r²SCAN run on SnFe2Mg3S8 (R-3m, no. 166) finished: highest magnetic moment on any atom = 3.57 Bohr magnetons, μ_0M_s = 0.00 T, energetic preference for ferromagnetism over the lowest-lying alternative ordering = -85 meV per magnetic atom
r2SCAN+rVV10 run on chloryl fluoride (ClO2F) (P-1, no. 2) finished: formation energy per atom = -0.3 eV per atom
r²SCAN run on Co4ZnO5 (I-4, no. 82) finished: highest magnetic moment on any atom = 2.33 Bohr magnetons, μ_0M_s = 0.00 T, energetic preference for ferromagnetism over the lowest-lying alternative ordering = -97 meV per magnetic atom
r²SCAN run on GaNiLu (P-62m, no. 189) finished: total magnetic moment per atom = 0.0 μB/atom